First-principles data

Q: What does SG4 give for trigonal Mg2Zn4S3Te3 (#156)?
A: The electron effective mass m* is 0.15 mₑ.

Task: estimate the GGA-PBEsol result for trigonal sodium aluminum sulfide (NaAlS2) (#164).
Answer: electron effective mass m* 0.46 mₑ

Task: estimate the r²SCAN result for Ga7P6Sb (R3m) (remark: doubtful: the gap is so narrow that the bands may be inverted).
Answer: electron effective mass m* 0.20 mₑ

Task: estimate the r2SCAN-L result for HgMg3O4 (P-4m2).
Answer: electron effective mass m* 0.32 mₑ

Q: What does r²SCAN give for orthorhombic BaGa2Se2Te2 (#66)?
A: The electron effective mass m* is 0.35 mₑ.

Task: estimate the r²SCAN result for hexagonal AgCN (#183).
Answer: electron effective mass m* 0.35 mₑ

Q: What does rSCAN give for trigonal Cs3ClBr2 (#164)?
A: The electron effective mass m* is 0.39 mₑ.

Q: What does optB88-vdW give for rhombohedral BeZn3STe3 (#160)?
A: The electron effective mass m* is 0.14 mₑ.

Task: estimate the LDA result for KRbNa2ZrS3Se (Cm).
Answer: electron effective mass m* 0.59 mₑ

Q: What does r2SCAN+D3(BJ) give for triclinic Be4Br6ICl (#1)?
A: The electron effective mass m* is 0.54 mₑ.

Q: What does r2SCAN+D3(BJ) give for Ga4Br3Cl (Cm) (remark: doubtful: it relaxed to a cell whose proportions differ from the given one's by over 8%)?
A: The electron effective mass m* is 0.18 mₑ.

Task: estimate the r2SCAN+D3(BJ)-ATM result for orthorhombic strontium calcium mercury fluoride (SrCaHgF6) (#44).
Answer: electron effective mass m* 0.71 mₑ

Q: What does LDA give for monoclinic GaAl4BP6 (#8)?
A: The electron effective mass m* is 0.36 mₑ.

Q: What does AM05 give for Mg3BN3 (P4/mmm) (remark: doubtful: the gap is so narrow that the bands may be inverted)?
A: The electron effective mass m* is 0.24 mₑ.

Q: What does vdW-DF-cx give for orthorhombic rubidium platinum selenide (Rb2Pt3Se4) (#69) (remark: doubtful)?
A: The electron effective mass m* is 0.67 mₑ.

Q: What does optB88-vdW give for monoclinic Li2Ga2STe3 (#5)?
A: The electron effective mass m* is 0.26 mₑ.